DFT results

Q: What does CCSD(T)-corrected RPA+rSE//r2SCAN+rVV10 give for acetic acid adsorbed on bare α-quartz SiO2(0001), closed by siloxane bridges (molecularly adsorbed at 0.70 per nm²) (remark: not checked against measurements)?
A: The binding energy to the surface (negative if bound) is -0.32 eV.

Task: estimate the rev-vdW-DF2 result for an adlayer of CH3 on Al-terminated RuAl(100) (1.07 nm² cell) (remark: not checked against measurements).
Answer: E_ads per adsorbate at 9.3 nm⁻² (average, negative = bound) -1.98 eV, E_ads per adsorbate at 10.2 nm⁻² (average, negative = bound) -1.81 eV and E_ads per adsorbate at 11.2 nm⁻² (average, negative = bound) -1.65 eV

Q: What does r2SCAN give for Cl substituting for Mo at the coincidence interface of tetragonal MoSi2(110) with N-terminated TiN(111) (substituting on the most compressed Mo site, one solute atom per 0.71 nm², matched at 4:9 surface cells, rotated by 0.1°, TiN strained by 0.9% and 0.6%) (remark: not checked against measurements; an idealized interface, with no sites tried inside the TiN; the solute relaxes over 1 Å off that site)?
A: The segregation energy relative to a substitutional site in bulk MoSi2 (negative = favorable segregation) is -3.78 eV.

Task: estimate the LAK on r2SCAN geometries result for an In atom (bonded to 5 O and 1 H; to 6 O without the defect; 2.25 Å from the defect) at an O vacancy holding one H (charge +1; as H on metal; the missing O was bonded to 3 In and 1 Ga; nearest metals In at 2.2 Å, In at 2.2 Å, In at 2.3 Å, Ga at 2.4 Å and In at 3.1 Å) in amorphous In-Ga-Zn oxide (In:Ga:Zn = 4:1:1) (remark: such values missed their lab check, which had only other elements; a learned potential made the glass; the sign means little, as η is near 1).
Answer: QCC C_Q for In-115 128 MHz

Q: What does RPBE//r2SCAN+rVV10 give for the reaction BH2* → BH* + H* (decomposition of an adsorbed fragment; the group's H moves to a surface Si atom that is three or more bonds from its site, and its B atom bonds to a surface Si atom that is two bonds from its site) at the two atoms of one dimer (Si-BH2 and Ge-H) on otherwise clean Si(001)-(2×1) surface (cell cross-section 2.36 nm² parallel to the surface) (remark: r2SCAN+rVV10 missed its lab check on barriers; the starting surface may have a lower form)?
A: The Ea is 1.12 eV and the reverse barrier is 1.92 eV.

Q: What does PBEsol give for Ru_3 on Si(111):CH3, one CH3 per outermost Si atom (lowest-energy structure found, unreacted with the surface) (remark: the same calculation in r2SCAN+rVV10 missed its lab check; rests on an intact structure that is metastable against reacting with the surface)?
A: The formation energy per atom with respect to bulk metal is 4.49 eV and the binding energy per atom relative to free atoms (positive = bound) is 3.28 eV.

Task: estimate the HSE06-D3(BJ)//r2SCAN+rVV10 result for the reaction N-H* + HfCp(NMe2)3 → N-Hf(C5H5)(NMe2)2* + HNMe2 (HfCp(NMe2)3 = (cyclopentadienyl)tris(dimethylamido)hafnium) at a full inhibitor layer of acetylacetone (enol) (bound by Hacac + NH2* → C5H7O2* + NH3; 3.4 per nm²) on amorphous Si3N4 with 4.3 NH2 and 4.3 NH per nm² (1.16 nm² cell) (remark: not checked against measurements; from a constrained structure, not a true saddle; its edge-sharing tetrahedra may be unusually reactive; one patch of a glass that a learned potential made; the slab has a lower form).
Answer: ETS − E(separated reactants) 7.55 eV, ΔE‡ (from the adsorbed state) 8.17 eV and change in transition-state energy on inhibition, inhibited minus uninhibited, most favourable site on each surface 8.15 eV

Q: What does TASK on r2SCAN geometries give for GaAs (space group F-43m) doped with 3.4×10²⁰ cm⁻³ Be occupying 1.56% of the Ga sublattice (regularly spaced neutral dopants, constrained to the pristine r2SCAN cell, no SO coupling) (remark: not checked against measurements)?
A: The Fermi energy below the valence band edge for jellium doping of the pure host to the same hole density is 0.151 eV.

Task: estimate the LAK on r2SCAN geometries result for interstitial H (charge 0; as H on metal; nearest metals Zn at 1.8 Å, Ga at 2.0 Å, Zn at 2.7 Å, In at 3.1 Å and Ga at 3.1 Å) in melt-quenched amorphous InGaZnO4 (quench rate 270 K/ps) (remark: not checked against measurements; a learned potential made the glass; the structure isn't a minimum in HSE06; this form is never the stable one in HSE06).
Answer: standard deviation σ of the entire In, Ga and H hyperfine pattern in ESR 19.3 mT, overall ESR hyperfine broadening from In, Ga and H nuclei (standard deviation σ, single dominant nucleus excluded) 7.9 mT and spin participation ratio (as a fraction of a cell of about 170 atoms) 0.034

Task: estimate the r2SCAN+rVV10 result for MoO2Cl2 on OH/H-terminated Ge(100)-(2×1), one of each per dimer, with the OH groups all on one side of the dimer row (molecularly adsorbed at 0.78 per nm²).
Answer: shortest bond length between an Mo atom of the adsorbate and an O atom of the surface 2.19 Å, shortest O-H···O hydrogen bond length, from surface H to acceptor O 1.95 Å, largest adsorption-induced change in Mo-Cl bond length 0.078 Å and largest adsorption-induced change in Mo-O bond length 0.024 Å

Q: What does r2SCAN ΔSCF on r2SCAN+rVV10 geometries give for an N atom (bonded to H, C and N) of intact adsorbed 1,2,4-triazole on Ru(0001)-(1×1)-H with H in all fcc hollows (adsorption density 0.99 nm⁻²) (remark: its lab check passed, but had no case like this)?
A: The N 1s core-level binding energy (CLBE, Fermi-level reference, aligned to one measured peak) is 401.32 eV.

Q: What does r2SCAN+rVV10 give for tetragonal La:ZrO2 (space group P42/nmc) with 12.5% La on the cation sublattice, 3.12% compensating vacancies on the O sublattice and sequential dopant filling of adjacent cation layers perpendicular to the polar phase's c axis (variable-cell relaxation to zero stress, Zr28La4O62 supercell) (remark: this method missed its lab check; the tetragonal cell is distorted, and is tetragonal only on average)?
A: The energy difference from the monoclinic phase, E − E_monoclinic is -50.5 meV per formula unit.